Within MACE-MPA-0 (machine-learned potential), Cu3NiSe4 (P-43m) is found to have an E_form of -0.1 eV/atom.
Within DFT (LDA), NbVO5 (P21/m, #11) (remark: doubtful: it includes the strain energy of another functional's geometry) is found to have an E_form of -2.7 eV/atom.